With r2SCAN+rVV10, we obtain for a Ge DB (Si3≡Ge•) near the relaxed-Si0.75Ge0.25(001)/SiO2 interface (0.5 Å into the Si0.75Ge0.25 from interface 2, total charge 0, reaction: Ge• + H2O → Ge-OH + H) (remark: one path at one site in one model; the released atom ends up bonded, not free; an end point may not be fully relaxed; not checked against measurements) an energy of the initial state relative to the neutral dangling bond alone and H2O in the gas of -0.43 eV and an energy of the transition state relative to the neutral dangling bond alone and H2O in the gas of 1.35 eV. Calculations on a Si dangling bond (backed by three Si, a model of the Pb1 centre) near the interface of SiO2 on Si(001) (model 2) (1.1 Å into the Si from interface 2, total charge 0, reaction: Si• + H2O → Si-OH + H) with r2SCAN+rVV10 (remark: one path at one site in one model; the released atom ends up bonded, not free; not checked against measurements) yield an energy of the initial state relative to the neutral dangling bond alone and H2O in the gas of -0.21 eV, an energy of the transition state relative to the neutral dangling bond alone and H2O in the gas of 0.62 eV and an energy of the final state relative to the neutral dangling bond alone and H2O in the gas of -0.09 eV.